Calculated properties

r²SCAN+rVV10//rev-vdW-DF2 run on surface reaction MoO2Cl2_ads → MoOCl2_ads + O_ads on Mo(110) with 10.7 × 10¹⁴ cm⁻² of preadsorbed Si, 1.12 nm² surface supercell (remark: the same calculation in rev-vdW-DF2 missed its lab check on clean surfaces' barriers; an adsorbed state may be short-lived; the barrier may be too high, as the path starts above the reactants' lowest state; the saddle has no imaginary mode on a rigid slab; the surface itself rearranges) finished: forward barrier E_a,fwd, referenced to the adsorbed reactant = 0.89 eV
optB88-vdW//rev-vdW-DF2 run on TiSi2(s) formation via TiCl4(g) + 4 SiH2Cl2(g) → TiSi2(s) + 2 SiCl2(g) + 8 HCl(g) (remark: this method missed its lab check, putting depositions too far uphill) finished: electronic energy change of the reaction, ΔE = 9.45 eV, Δ_rG at 200 °C, p_i = 1 bar for every gas = 6.12 eV, Δ_rG at 300 °C, p_i = 1 bar for every gas = 5.48 eV, Δ_rG at 400 °C, p_i = 1 bar for every gas = 4.83 eV